Calculated properties

Compound  Symmetry  Theory  Calculated least direct gap [eV]  Calculated band gap with spin-orbit coupling [eV]  Calculated least direct gap with spin-orbit coupling [eV]
TaTe2  #12  HSE06  0.70  0.12  0.54